* In2Al3P5 (space group Imm2): GGA-PBEsol volume 22.2 A^3/atom
* Ga₂BiSe₄ (space group P4/nnc), neutral gallium vacancy defect (site 1 of 2), 28-atom cell: PBE0 (remark: doubtful: the cell's symmetry or starting geometry may have kept it from a lower structure) total magnetic moment per cell 0.497 μ_B, largest single-site spin moment (m_max) 0.060 μ_B